At the r2SCAN meta-GGA level, the (001) surface of Ti2TaNbO8 [Immm] (10.1 Å film) shows a magnetic moment of 0.14 μB/atom. According to r2SCAN meta-GGA, the (11-20) surface plane of Cl6 Ge1 K1 V1 [P312] (9.8 Å thick film) has a magnetic moment of 0.22 μB/atom.